Computed values

Task: estimate the PBE+D3(BJ) result for trigonal VSnS3Se (P3m1, trigonal).
Answer: atomic volume 20.3 Å³ per atom

Q: What does GFN1-xTB (tight binding) give for tetragonal GeSi2 (I-4m2, tetragonal) (under uniaxial strain of +2% in the [001] direction, other dimensions fixed)?
A: The directionally averaged hole effective mass (harmonic mean) is 0.239 m0, the ΔE vs. the undeformed cell is 3.296 meV/atom and the uniaxial stress σ (positive in tension) is 2.302 GPa.

Task: estimate the DFT-PBE result for tetragonal diindium pentatelluride (I4/m, tetragonal).
Answer: theoretical energy gap 0.77 eV

Q: What does DFT-PBE give for LaLuO3 (P-3m1)?
A: The atomic volume is 14.6 Å³ per atom.

Task: estimate the DFT-PBE result for tetragonal Ba4PbTi5O15 (P4/mmm, tetragonal).
Answer: formation energy from the elements -2.96 eV per atom

Task: estimate the DFT-PBE result for InAlP2 (P-4m2) (+0.5% biaxial strain in the (001) plane) (remark: without LO-TO splitting).
Answer: top zone-centre optical mode 395 cm-1

Task: estimate the SevenNet-0 (machine-learned potential) result for trigonal CuZn2O3 (P3m1, trigonal).
Answer: lowest q = 0 optical phonon frequency ν_opt (minus sign if imaginary) 40.50 cm-1

Task: estimate the DFT (LDA) result for L10 NiCu (P4/mmm) (-2.4% biaxial strain in the (001) plane).
Answer: average Fermi velocity 3.269 10⁵ m/s, ΔE vs. the undeformed cell 9.703 meV/atom and average in-plane stress (tensile positive) -6.884 GPa

Q: What does PET-OMat-S (machine-learned potential) give for In2TeS (R-3m)?
A: The elastic tensor component C44 is 13.42 GPa, the ν_H is 0.375, the polycrystalline longitudinal sound velocity is 3.256 km s⁻¹, the transverse wave speed c_T in a polycrystalline solid is 1.458 km s⁻¹ and the Debye temperature (elastic) is 163.3 K.

Q: What does optB88-vdW give for trigonal hafnium(IV) telluride (P-3m1, trigonal)?
A: The N(E) within ~0.2 eV of E_F is 0.229 states/eV per atom and the average Fermi velocity is 4.068 10⁵ m/s.

Task: estimate the r2SCAN+D4 result for tetragonal KBa4Sb3O (I4/mcm, tetragonal).
Answer: theoretical min. direct gap 1.357 eV

Task: estimate the DFT-PBEsol result for Hf2Zr2C3P (R-3m).
Answer: N(E) within ~0.2 eV of E_F 0.163 states/eV per atom

Task: estimate the DFT-PBE result for ε-dititanium nitride (P42/mnm, tetragonal) (biaxial ε_∥ = -2.4%, (001) plane).
Answer: N(E) within ~0.2 eV of E_F 0.503 states/eV per atom, ΔE vs. the undeformed cell 21.95 meV/atom and average in-plane stress (tensile positive) -11.57 GPa

Q: What does DFT-PBEsol give for rutile vanadium(IV) oxide (P42/mnm, tetragonal) (initial structure: rutile)?
A: The N(E) within ~0.4 eV of E_F is 0.555 states/eV per atom, the spin polarisation near the Fermi level is 78.67 % and the largest on-site spin moment is 1.033 μ_B.

Task: estimate the SevenNet-0 (machine-learned potential) result for monoclinic InGaAlSb3 (Cm, monoclinic).
Answer: Debye temperature (elastic) 176.8 K

Q: What does DFT-r2SCAN give for tetragonal Mg2SSe (P4/mmm, tetragonal) (+1.5% [110] uniaxial strain)?
A: The lowest q = 0 optical phonon frequency ν_opt (minus sign if imaginary) is 94.30 cm-1.

Q: What does RPBE give for monoclinic sodium chromium oxide (C2/m, monoclinic) (at a pressure of 12 GPa)?
A: The largest on-site spin moment is 2.657 μ_B.

Q: What does SevenNet-0 (machine-learned potential) give for tetragonal Hg2SSe (P-4m2, tetragonal)?
A: The Voigt–Reuss–Hill shear modulus is 9.54 GPa, the Young's modulus E in the Hill approximation is 26.70 GPa, the elastic tensor component C11 is 63.38 GPa, the elastic tensor component C12 is 29.63 GPa, the elastic tensor component C13 is 40.22 GPa and the elastic tensor component C33 is 53.15 GPa.

Task: estimate the DFT-PBEsol result for orthorhombic Ti4Hf4CN7 (Amm2, orthorhombic) (at a pressure of 5 GPa).
Answer: atomic volume 10.3 Å³ per atom

Q: What does DFT-PBEsol give for cubic ScLiSn (F-43m, cubic)?
A: The atomic volume is 20.2 Å³ per atom.

Q: What does DFT-PBEsol give for Sc3In2AlN6 (C2/m) (-2.4% biaxial strain in the (001) plane, other dimensions held)?
A: The ⟨d_NN⟩ is 2.151 angstrom, the shortest N–X distance (X in the first shell) is 2.080 angstrom and the longest N bond length in the first coordination shell is 2.324 angstrom.

Q: What does PET-OMAD-S (machine-learned potential) give for IrPtSi2 (P21/m) (+1.5% biaxial strain in the (001) plane, other dimensions held)?
A: The ΔE vs. the undeformed cell is 9.234 meV/atom and the average in-plane stress (tensile positive) is 6.494 GPa.

Q: What does SevenNet-l3i5 (machine-learned potential) give for orthorhombic Pt2Pd2GeNi (Pmmm, orthorhombic)?
A: The lowest q = 0 optical phonon frequency ν_opt (minus sign if imaginary) is 73.01 cm-1.

Task: estimate the DFT-PBEsol result for orthorhombic CuGaSn2O6 (Pmm2, orthorhombic) (constrained to the CuInSn2O6 lattice).
Answer: ⟨d_NN⟩ 2.012 angstrom and mean Ga-site bond distance (CN = 8) 2.306 angstrom

Q: What does DFT-PBE give for chalcopyrite CuInSe2 (I-42d) (-1% biaxial strain in the (001) plane)?
A: The ΔE vs. the undeformed cell is 1.040 meV/atom and the average in-plane stress (tensile positive) is -0.593 GPa.

Task: estimate the r2SCAN+D3(BJ) result for triclinic Cd3Br4Cl2 (P-1, triclinic).
Answer: electron effective mass m* 0.32 m0

Q: What does DFT-PBEsol give for orthorhombic FePt2Ni (Cmmm, orthorhombic)?
A: The atomic volume is 13.1 Å³ per atom.

Task: estimate the MACE-MPA-0 (machine-learned potential) result for orthorhombic SnSiO4 (C2221, orthorhombic) (biaxial ε_∥ = +1%, (001) plane).
Answer: ΔE vs. the undeformed cell 0.409 meV/atom and average in-plane stress (tensile positive) 0.367 GPa

Q: What does DFT-PBE give for rhombohedral Hg2PCl (R3m, rhombohedral) (constrained to the Hg2AsCl lattice)?
A: The ⟨d_NN⟩ is 2.613 angstrom and the mean P-site bond distance (CN = 4) is 2.584 angstrom.

Task: estimate the PET-MAD-S 1.6 (machine-learned potential) result for trigonal Rb4GaVF12 (P-3m1, trigonal) (-1.5% [0001] uniaxial strain).
Answer: atomic volume 16.3 Å³ per atom

Task: estimate the DFT-PBEsol result for monoclinic ZnInGaTe4 (C2, monoclinic) (biaxial ε_∥ = +3%, (001) plane).
Answer: theoretical energy gap 0.67 eV

Task: estimate the HSE06@PBE result for tetragonal Ca2HfZrO6 (P4/mmm, tetragonal).
Answer: theoretical energy gap 5.30 eV